Computed values

When a surface Si atom (bonded to 3 Si, and to Mg of the adsorbate; 0.1 Å below the adsorbate-free surface's top heavy atom; one of 2 alike) beside the adsorbed product of the step MgCp2 → Mg(C5H5)* + C5H5* on pristine p(2×2)-reconstructed Si(100) with buckled dimers (coverage 0.85 per nm²) is calculated with r2SCAN ΔSCF on r2SCAN+rVV10 geometries (remark: its lab check passed, but had no case like this; the product may have lower forms), the binding energy E_b of the silicon 2p3/2 level with respect to the vacuum level of the surface without adsorbates (calibrated to one measured line) is 103.74 eV, the ΔBE(Si 2p3/2) vs. the substrate peak is -0.50 eV, the Si 2p3/2 XPS shift due to initial-state effects, measured from the substrate's own peak is -0.49 eV and the final-state (screening) contribution to the Si 2p3/2 binding energy shift from the substrate line is -0.01 eV.
When a pair made of a Sc-for-Ga substitution and a Ca-for-Ga substitution in wurtzite gallium mononitride (P63mc) (charge +1, spin 1, about Cs symmetry, nucleus: Sc with 4 N at 2.02 to 2.08 Å, part of the defect, 4.84 Å from the atom with the most spin) is calculated with HSE06, the spin density integrated over the atom's Voronoi cell is 0.000 electrons.
When an O atom (bonded to 1 In and 2 Ga; to 3 Ga without the defect; 2.75 Å from the defect) at an O vacancy holding one H (charge +1; as H on metal; the missing O was bonded to 1 In and 2 Ga; nearest metals Ga at 1.8 Å, In at 1.9 Å, Ga at 2.8 Å, Ga at 3.3 Å and Ga at 3.4 Å) in amorphous phase of In-Ga-Zn-O with 2:3:1 cation stoichiometry is calculated with LAK on r2SCAN geometries (remark: such values missed their lab check; a learned potential made the glass), the nuclear quadrupole coupling constant C_Q of ¹⁷O is 4.88 MHz.
We ran r2SCAN on Tc on Ga's site in zinc-blende GaAs (F-43m) (in its lowest form at each charge) and found that its trace of the relaxation volume tensor for q = +1, E_F at the VBM is 1.0 Å3, its Ω_rel for q = +1 with E_F at the conduction-band minimum is 18.7 Å3, its change in formation energy per unit tensile biaxial strain in the (001) plane for charge state +1 with the Fermi level at the valence band maximum is -5 meV/% and its strain derivative of the defect formation energy under uniaxial tension along [110], charge state +1, Fermi level at the VBM is -2 meV/%.
We ran r2SCAN on HSE06 geometries on a Cd-for-Ti substitution in antiferrodistortive strontium titanium trioxide (charge -1, spin 1/2, about C1 symmetry, nucleus: Sr with 11 O at 2.45 to 2.96 Å, 2.81 Å from the atom with the most spin) (remark: this charge is never the stable one; some of the distortion may be the host's own; the isotropic part lacks core polarization) and found that its strontium-87 Fermi-contact hyperfine coupling is 4.37 MHz and its ⁸⁷Sr anisotropic hyperfine coupling b (A∥ = a + 2b) is -0.15 MHz.
When the wet-etch step in which aqueous H3O⁺ cleaves the Si-Si bond of the Si cluster model SiH2F-SiH3 by acid hydrolysis (3 further explicit waters, etchant at 1 mol/L, associative path) is calculated with DLPNO-CCSD(T)/CBS//B3LYP-D4 plus ωB97M-V/SMD solvation (remark: this method missed its lab check; no saddle was found, so a constrained structure stands in for it; probably too high, as the hydronium must stay beside the bond), the Gibbs free energy change at 25 °C from the separated reactants to transition state 1 (Si-O bond-forming step) is 56.1 kJ/mol.
We ran HSE06 on r2SCAN geometries on an In atom (bonded to 5 O at 2.10 to 2.33 Å) in amorphous In-Zn-O with In:Zn = 1:2 (defect-free, quenched sample 5) (remark: such values missed their lab check, which had only other elements; a learned potential made the glass) and found that its ¹¹⁵In quadrupole coupling C_Q (eQV_zz/h) is -139 MHz.
We ran PBEsol ΔSCF on r2SCAN+rVV10 geometries on a C atom (bonded to H, N and 2 C; one of 2 alike) of intact adsorbed SiH3(NiPr2) on bare (0001)-oriented β-Si3N4 surface (coverage 0.67 per nm²) (remark: not checked against measurements; the surface is metastable, as it has a lower form; at best metastable, as a reacted form is lower) and found that its core-level C 1s binding-energy shift (relative to C bonded to H, N and 2 C in gaseous SiH3(NiPr2)) is 0.81 eV.